Calculated properties

| formula | symmetry | case | theory | remark | result |
|---|---|---|---|---|---|
| 2H-MoTe2 | P63/mmc | Pt on Mo's site, in the growth that favours it most, with chemical potentials relative to the elements of -0.57 eV for Pt and -0.2 eV for Mo | r2SCAN+rVV10 with HSE06 band edges | not checked against measurements | formation energy with Fermi level at valence band top (charge +2) 1.81 eV; formation energy with Fermi level at valence band top (charge +1) 1.88 eV; formation energy with Fermi level at valence band top (charge 0) 2.37 eV; formation energy with Fermi level at valence band top (charge -1) 3.17 eV; formation energy with Fermi level at valence band top (charge -2) 4.23 eV; formation energy with Fermi level in mid gap 2.37 eV |
| MgZnO2 | Pmc21 | interstitial N, an ordered alloy, in the growth that favours it most, with chemical potentials relative to the elements of -1.03 eV for N | r2SCAN with HSE06 band edges | a lower state may be missing; not checked against measurements | formation energy with Fermi level at valence band top (charge +1) 2.85 eV; formation energy with Fermi level at valence band top (charge 0) 5.21 eV; formation energy with Fermi level at valence band top (charge -1) 8.70 eV; formation energy with Fermi level in mid gap 4.78 eV |